ScZr4Mg [Cmmm] was studied in DFT (PBEsol), where its DOS near EF (about ±0.2 eV) equals 1.298 states/eV per atom.
Within PBEsol+DMFT, Hf2ZrRuN4 [P-6m2] is found to have a maximum PM-phase persistent d-shell moment of 0.412 μ_B, a max. instantaneous d moment of 1.624 μ_B and a quasiparticle mass renormalization of 1.218.
Within DFT (PBEsol), Rb2SrMgBi2 [P-4m2] (remark: without LO-TO splitting) is found to have a highest phonon wavenumber at q = 0 (without LO–TO splitting) of 177 cm^-1.
Within DFT (PBEsol), TiRhAg [C2/c] is found to have a ΔHf of -0.35 eV atom⁻¹.
Within MACE-MPA-0 (machine-learned potential), Nb2VMn3 [P4/mmm] (remark: without LO-TO splitting) is found to have a highest phonon wavenumber at q = 0 (without LO–TO splitting) of 279 cm^-1.
inverse Heusler Mn2RuSn [F-43m] (-1.5% biaxial strain in the (111) plane) was studied in r²SCAN+rVV10, where its DOS near EF (about ±0.2 eV) equals 0.336 states/eV per atom, its average band velocity magnitude at EF equals 4.696 10⁵ m/s, its electron spin polarization in an energy window around EF equals 55.31 % and its maximum local spin moment equals 3.959 μ_B.
Ba2CdWO6 [I4/m] was studied in r2SCAN meta-GGA, where its average high-frequency dielectric constant equals 4.455, its polarization-averaged long-wavelength refractive index equals 2.111 and its refractive index difference ne − no equals 0.006.
Within rVV10, W2Zr2S7Se [P3m1] is found to have a bulk modulus B of 50 GPa.